{"formula": "rhombohedral Cs5C16", "sg": "R-3m, No. 166", "xc": "r²SCAN+rVV10", "ΔE_f [eV atom⁻¹]": -0.1}
{"formula": "trigonal TiGe2O6", "sg": "P312, No. 149", "xc": "hybrid DFT (HSE06)", "average volume per atom [Å³/atom]": 10}